Computed values

## KInO2 (I-42d)
r²SCAN results
remark: without LO-TO splitting
maximum zone-center phonon frequency (no LO-TO splitting): 651 1/cm

## BaRe2O8 (I-4)
r²SCAN results
remark: without LO-TO splitting
maximum zone-center phonon frequency (no LO-TO splitting): 1005 1/cm

## NaLiRa2F6 (P4/mmm)
r²SCAN+rVV10 results
remark: without LO-TO splitting
maximum zone-center phonon frequency (no LO-TO splitting): 523 1/cm

## monoclinic Bi2Cl3O3Y (P21/m)
r²SCAN+D4 results
remark: without LO-TO splitting
maximum zone-center phonon frequency (no LO-TO splitting): 525 1/cm

## rhombohedral AlF6Li2Na (R-3)
r²SCAN+rVV10 results
remark: without LO-TO splitting
maximum zone-center phonon frequency (no LO-TO splitting): 611 1/cm

## tetragonal CsO8Rb2Ta (I-42m)
r²SCAN results
remark: without LO-TO splitting
maximum zone-center phonon frequency (no LO-TO splitting): 898 1/cm

## hexagonal B3LaN4 (P-62c)
r²SCAN results
remark: without LO-TO splitting
maximum zone-center phonon frequency (no LO-TO splitting): 1203 1/cm

## Pb2GeS4 (P21)
r²SCAN+rVV10 results
remark: without LO-TO splitting
maximum zone-center phonon frequency (no LO-TO splitting): 405 1/cm

## CO2Ti2 MXene
r²SCAN+rVV10 results
remark: without LO-TO splitting
maximum zone-center phonon frequency (no LO-TO splitting): 763 1/cm

## monoclinic Br3GeIRb2 (Cm)
r²SCAN+rVV10 results
remark: without LO-TO splitting
maximum zone-center phonon frequency (no LO-TO splitting): 129 1/cm

## orthorhombic Al2N3Sc (Cmc21)
r²SCAN results
remark: without LO-TO splitting
maximum zone-center phonon frequency (no LO-TO splitting): 736 1/cm

## orthorhombic BeCl4Tl2 (Pnma)
r²SCAN+rVV10 results
remark: without LO-TO splitting
maximum zone-center phonon frequency (no LO-TO splitting): 577 1/cm

## orthorhombic thorium(IV) selenide (Amm2)
r²SCAN results
remark: without LO-TO splitting
maximum zone-center phonon frequency (no LO-TO splitting): 221 1/cm

## triclinic C4O5Zr (P1)
r²SCAN+rVV10 results
remark: without LO-TO splitting
maximum zone-center phonon frequency (no LO-TO splitting): 1853 1/cm

## monoclinic lanthanum tantalum oxynitride (Cc)
r²SCAN results
remark: without LO-TO splitting
maximum zone-center phonon frequency (no LO-TO splitting): 957 1/cm

## trigonal As2Be2Mg (P-3m1)
HSE06 results
remark: without LO-TO splitting
maximum zone-center phonon frequency (no LO-TO splitting): 485 1/cm

## orthorhombic LaLuSe3 (Cmcm)
r²SCAN results
remark: without LO-TO splitting
maximum zone-center phonon frequency (no LO-TO splitting): 213 1/cm

## orthorhombic BaCaSi (Pnma)
r²SCAN results
remark: without LO-TO splitting
maximum zone-center phonon frequency (no LO-TO splitting): 229 1/cm

## triclinic Al2F15Lu3 (P-1)
r²SCAN results
remark: without LO-TO splitting
maximum zone-center phonon frequency (no LO-TO splitting): 666 1/cm

## PbAs2O6 (P-31m)
r²SCAN results
remark: without LO-TO splitting
maximum zone-center phonon frequency (no LO-TO splitting): 743 1/cm

## tetragonal CaLi2S4Sn (I-42m)
r²SCAN results
remark: without LO-TO splitting
maximum zone-center phonon frequency (no LO-TO splitting): 400 1/cm

## Sr2ZnAs2 (Pmmn)
r²SCAN+rVV10 results
remark: without LO-TO splitting
maximum zone-center phonon frequency (no LO-TO splitting): 244 1/cm

## tetragonal Cl3OTa (P42/mnm)
r²SCAN results
remark: without LO-TO splitting
maximum zone-center phonon frequency (no LO-TO splitting): 458 1/cm

## Cs2LaYS4 (R-3m)
r²SCAN results
remark: without LO-TO splitting
maximum zone-center phonon frequency (no LO-TO splitting): 287 1/cm

## tetragonal BO4V (I-4)
r²SCAN results
remark: without LO-TO splitting
maximum zone-center phonon frequency (no LO-TO splitting): 1068 1/cm

## Dion–Jacobson layered perovskite BiCsNb2O7
HSE06 results
remark: without LO-TO splitting
maximum zone-center phonon frequency (no LO-TO splitting): 973 1/cm

## InBrF2 (C2/m)
r²SCAN+rVV10 results
remark: without LO-TO splitting
maximum zone-center phonon frequency (no LO-TO splitting): 440 1/cm

## trigonal O6SbTiTl (P312)
r²SCAN results
remark: without LO-TO splitting
maximum zone-center phonon frequency (no LO-TO splitting): 663 1/cm

## tetragonal Ba4Cl3H4I (P4mm)
r²SCAN+rVV10 results
remark: without LO-TO splitting
maximum zone-center phonon frequency (no LO-TO splitting): 992 1/cm

## tetragonal HNa2O2Rb (I4mm)
r²SCAN results
remark: without LO-TO splitting
maximum zone-center phonon frequency (no LO-TO splitting): 3107 1/cm

## monoclinic F24Lu4Na7Rb5 (P21)
r²SCAN results
remark: without LO-TO splitting
maximum zone-center phonon frequency (no LO-TO splitting): 527 1/cm

## orthorhombic F11HHf3 (Ibam)
r²SCAN results
remark: without LO-TO splitting
maximum zone-center phonon frequency (no LO-TO splitting): 1074 1/cm